First-principles data

- antifluorite dicalcium stannide, +2% axial strain in the [001] direction: r²SCAN theoretical density 3.026 g/cm³, average distance from each atom to its closest neighbor 3.285 angstrom, min. Ca–1NN distance 3.285 angstrom, longest Ca–neighbour distance in the first coordination sphere 3.285 angstrom, average Poisson strain -0.339 % [experimental value: unstrained Ca2Sn (Pnma): density 3.47 g/cm³ (single crystal, 273 K)]
- BaRh2Ga (R-3m): MS-PBEl volume per atom 24 Å^3/atom